formula; space group; theory; result
SrTiF6; Fm-3m; WC; calculated lowest direct bandgap 4.948 eV
TaNb2V2N5; P3m1; SevenNet-l3i5 (machine-learned potential); V/N 10.5 A^3/atom
ordered In0.8Al0.2As0.4Sb0.6; Cm; HSE06; calculated band gap 0.48 eV
PtCd3; P4/mmm; PET-OMAD-S (machine-learned potential); lowest zone-center optical phonon frequency (negative if imaginary) 52.26 cm⁻¹